formula  space group  method  refractive index  birefringence
orthorhombic lanthanum lutetium oxide  -  r2SCAN, of the electrons alone, at long wavelengths  2.090  0.053
AsCa2O6Sc  C2/m  r2SCAN, of the electrons alone, at long wavelengths  2.000  0.014
Ca(SCN)2  C2/c  r2SCAN, of the electrons alone, at long wavelengths  1.873  0.338
BMgNaO3  C2/m  r2SCAN, of the electrons alone, at long wavelengths  1.613  0.067